1. regular Al-O bond near the interface of Al$_{2}$O$_{3}$ on As-terminated In$_{0.5}$Ga$_{0.5}$As(001), 1.0 Å into the amorphous Al2O3 from interface 1, the upper As-terminated (001) face of In0.5Ga0.5As against Al2O3, total charge 0, reaction: Al-O + HCl → Al-Cl + H-O: HISS (remark: one path at one site in one model; the bonds that change differ from those named; an end point may not be fully relaxed; more than one step, with one saddle converged; not checked against measurements) transition-state energy, E$_{TS}$, with the bare neutral site and HCl in the gas phase as the energy zero 2.32 eV